First-principles data

Ac2NiAlO6 (space group I4/mmm, tetragonal) by r²SCAN+U → highest magnetic moment on any atom 1.09 Bohr magnetons, μ_0M_s 0.10 T, min(E_non-FM) − EFM 12 meV per magnetic atom
(PBrCl2)(PBr2Cl) (space group P1) by r²SCAN+D4 → heat of formation -0.6 eV atom⁻¹
Mg3Zn3As4 (space group P3m1) by HSE06 → calculated Eg^dir 1.56 eV
RaS·8H2O (space group Amm2) by r²SCAN+rVV10 → magnetic moment per atom 0.0 μB per atom
CoFe2O2F4 (space group P4_2/mnm, tetragonal), element: Co by r²SCAN+U+V → average Hubbard interaction ⟨U⟩ by the linear-response (LR) method at the r2SCAN level 7.22 eV, metal–ligand ⟨V⟩ (LR, r2SCAN) 1.03 eV
H2Si3O5 (space group Ama2, orthorhombic) by HSE06 → calculated Eg^dir 8.23 eV
AgTiO2F (space group I4/mcm, tetragonal) by r2SCAN → atomic volume 11 Å³/atom
SrAg2SnSe4 (space group Ama2, orthorhombic) by HSEsol → atomic volume 27 Å³/atom
AgFeS2 (space group P-4m2, tetragonal) by r2SCAN → highest magnetic moment on any atom 3.42 Bohr magnetons, μ_0M_s 0.00 T, min(E_non-FM) − EFM -429 meV per magnetic atom
Ca2EuTaO6 (space group R-3) by r2SCAN → incompressibility 140 GPa
NiMnO3 (space group P2_1/m, monoclinic) by r²SCAN+rVV10 → heat of formation -1.7 eV atom⁻¹
BeCN2 (space group I-4m2, tetragonal), compare: structure by PBEsol against the same structure → relative energy ΔE_PBEsol referenced to the lower-energy structure reported for the trial 127 meV/atom
Rb3Fe2Cl9 (space group P-3m1) by r²SCAN+U+rVV10 → highest magnetic moment on any atom 3.97 Bohr magnetons, μ_0M_s 0.00 T, min(E_non-FM) − EFM -77 meV per magnetic atom
(C6O2Cl4)(Cl2) (space group C2/m, monoclinic) by r²SCAN+D4 → atomic volume 19 Å³/atom
Ba3AcFe4O12 (space group Im-3m, cubic) by r²SCAN+U → incompressibility 162 GPa
TlSrFe4O7 (space group R3m, rhombohedral) by r2SCAN → highest magnetic moment on any atom 3.52 Bohr magnetons, μ_0M_s 0.55 T, min(E_non-FM) − EFM -149.3 meV per magnetic atom